Simulation summary

## NiIn$_{2}$SnBi (P3m1)
HSE06 results
remark: without LO-TO splitting
top zone-centre optical mode: 198 cm-1

## CdSiS3 (R-3)
r2SCAN+D3(BJ) results
remark: without LO-TO splitting
top zone-centre optical mode: 456 cm-1

## ordered Ga$_{0.4}$Sc$_{0.6}$N (R3m)
PBEsol results
remark: without LO-TO splitting
top zone-centre optical mode: 702 cm-1

## ScLa$_{2}$Al$_{2}$ (Cmmm)
PBEsol results
remark: without LO-TO splitting
top zone-centre optical mode: 287 cm-1